Compound  Symmetry  System  Theory  Remark  Electron affinity [eV]  lab value
Ge5SiP6  Cm, monoclinic  two-dimensional crystal, 2L  PBE0@PBE  -  3.56  -
GeBrI  P3m1, trigonal  two-dimensional crystal, 3L  LDA+SOC  doubtful  4.03  -
tin lead oxide SnPbO2  P4/nmm, tetragonal  two-dimensional crystal, 4L  r²SCAN  -  3.88  -
zirconium titanium tin selenide ZrTiSnSe6  -  two-dimensional crystal  LDA  doubtful  5.55  -
CuPt-ordered GaAlAs2  R3m  (11-20) surface, 10.2 Å film  r²SCAN  -  4.29  -
lithium cadmium zinc phosphide Li2CdZnP2  R3m, rhombohedral  (11-20) slab, 4.2 Å thick layer  PBEsol  -  2.84  -
HfSiC2(11-20) surface  R3m, rhombohedral  8.3 Å thick layer  PBE  -  3.01  -
CdHgZn2S4  P3m1  (11-20) surface, 5.9 Å film  PBE  -  3.94  -
rutile titanium dioxide(100) surface  -  9.3 Å thick layer  optB86b-vdW  -  5.46  TiO2 (rutile, P42/mnm): electron affinity 3.9 eV (approximate)
scandium indium aluminum nitride Sc2InAlN4  P3m1, trigonal  (11-20) slab, 6.9 Å thick layer  HSEsol  -  2.64  -
Ga4PAs3(010) surface  Cm, monoclinic  8.0 Å thick layer  PBE  -  3.93  -
PbZrS2F2  P4mm  sheet, 1 layer  PBE+D3(BJ)  doubtful  4.77  -
InN  -  (10-10) film, about 12 Å thick, with B for the outermost In  PBEsol  -  5.42  -
Ge2Sb2Te5  Cm  (010) surface, 6.0 Å film  optB88-vdW  -  3.86  -
magnesium mercury iodide MgHgI4  P21/m, monoclinic  two-dimensional crystal, 1L  HSE06@PBE  -  3.85  -
Sc2GeHfO7(010) surface  Cm, monoclinic  4.4 Å thick layer  r²SCAN  -  2.17  -